First-principles data

Calculations on the reaction HfCl4 → HfCl3* + Cl* at a full inhibitor layer of thiophene (bound by thiophene → C4H3S* + ½ H2; 4.7 per nm²), less one molecule per cell, on clean Cu(111) surface (slab cell with a surface area of 1.48 nm²) with rev-vdW-DF2//r²SCAN+rVV10 (remark: not checked against measurements; an unconfirmed saddle; the inhibitors move aside, over an unknown barrier) yield a transition-state energy relative to the separated reactants of -0.17 eV, a barrier height measured from the adsorbed state of 0.13 eV and a ΔETS, inhibited minus uninhibited surface, each at its best site of 0.47 eV.

With optB88-vdW//r²SCAN+rVV10, we obtain for the reaction [C5H15NSi]* + HfCl4 → [C5H15NSi]·HfCl4 at a full inhibitor layer of (dimethylamino)trimethylsilane (bound by SiMe3(NMe2) → SiMe3(NMe2)*; 0.9 per nm²) on a-Al2O3 (F coverage: 7.2 nm⁻²) (slab cell with a surface area of 1.11 nm²) (remark: not checked against measurements; one patch of a glass that a learned potential made; the slab has a lower form) a transition-state energy relative to the separated reactants of 1.10 eV, a barrier height measured from the adsorbed state of 2.51 eV, a reaction energy from the separated reactants to the adsorbed products of 0.25 eV and an overall energy change of reaction from isolated reactants to isolated products of 1.28 eV.

With r²SCAN+rVV10, we obtain for the reaction Si(OH)(OtBu)3 → C12H27O4Si* + H* (by O-H scission; Si(OH)(OtBu)3 = tris(tert-butoxy)(hydroxy)silane) at a full inhibitor layer of aniline (bound by aniline → C6H6N* + ½ H2; 1.9 per nm²), less one molecule per cell, on bare Ru(0001) (1.57 nm² cell) (remark: not checked against measurements; an unconfirmed saddle) a transition-state energy relative to the separated reactants of -1.83 eV, a barrier height measured from the adsorbed state of 0.06 eV and a ΔETS, inhibited minus uninhibited surface, each at its best site of -0.51 eV.

With RPBE//r²SCAN+rVV10, we obtain for the reaction O-H* + MoO2Br2 → O-MoO2Br* + HBr on disordered RuO2 layer on Ru(0001), with 3.8 OH per nm² (a model of ruthenium's native oxide) (1.57 nm² cell) (remark: r2SCAN+rVV10 missed its lab check on barriers; its electronic state is in doubt; one patch of a glass that a learned potential made) a transition-state energy relative to the separated reactants of 0.81 eV.

With rev-vdW-DF2//r²SCAN+rVV10, we obtain for the reaction WF6 → WF5* + F* at a full inhibitor layer of aniline (bound by aniline → C6H6N* + ½ H2; 2.7 per nm²), less one molecule per cell, on clean W(110) surface (slab cell with a surface area of 1.48 nm²) (remark: not checked against measurements) a transition-state energy relative to the separated reactants of -2.73 eV, a barrier height measured from the adsorbed state of 0.14 eV, a ΔETS, inhibited minus uninhibited surface, each at its best site of -1.16 eV and a reaction energy from the separated reactants to the adsorbed products of -2.87 eV.

Calculations on the reaction Ru(EtCp)(NC4H4) → Ru(EtCp)* + NC4H4* (Ru(EtCp)(NC4H4) = (ethylcyclopentadienyl)(pyrrolyl)ruthenium) at a full inhibitor layer of acetic acid (bound by AcOH → C2H3O2* + ½ H2; 5.6 per nm²) on clean TiN(100) (slab cell with a surface area of 1.78 nm²) with rev-vdW-DF2//r²SCAN+rVV10 (remark: not checked against measurements; a surface atom is drawn up, over an unknown barrier; from a constrained structure, not a true saddle; its electronic state is in doubt; the inhibitors move aside, over an unknown barrier) yield a transition-state energy relative to the separated reactants of 5.66 eV, a barrier height measured from the adsorbed state of 6.12 eV and a ΔETS, inhibited minus uninhibited surface, each at its best site of 5.94 eV.

Calculations on the reaction [C4H9S]* + Ru(EtCp)2 → EtCp* + [C4H9S]Ru(EtCp) (Ru(EtCp)2 = bis(ethylcyclopentadienyl)ruthenium) at a full inhibitor layer of butanethiol (bound by BuSH + OH* → C4H9S* + H2O; 5.8 per nm²), less one molecule per cell, on hydroxylated (0001) face of hexagonal La2O3 at an areal OH density of 10.0 nm⁻² (slab cell with a surface area of 1.20 nm²) with rev-vdW-DF2//r²SCAN+rVV10 (remark: not checked against measurements; from a constrained structure, not a true saddle; other bonds change too; the slab has a lower form; the surface has many forms, and lower ones may exist) yield a transition-state energy relative to the separated reactants of 5.89 eV and a barrier height measured from the adsorbed state of 6.62 eV.

Calculations on the reaction [C4H12NSi]* + CoCp(CO)2 → [C4H12NSi]Co(C5H5)(CO)* + CO (CoCp(CO)2 = dicarbonyl(cyclopentadienyl)cobalt) at a full inhibitor layer of bis(dimethylamino)dimethylsilane (bound by SiMe2(NMe2)2 + H* → SiC4H12N* + C2H7N; 2.1 per nm²) on amorphous SiO2 with 4.1 OH/nm² (slab cell with a surface area of 1.45 nm²) with r²SCAN+rVV10 (remark: not checked against measurements; one patch of a glass that a learned potential made; the slab has a lower form) yield a transition-state energy relative to the separated reactants of 1.43 eV, a barrier height measured from the adsorbed state of 2.09 eV, a reaction energy from the separated reactants to the adsorbed products of 1.35 eV and an overall energy change of reaction from isolated reactants to isolated products of 1.55 eV.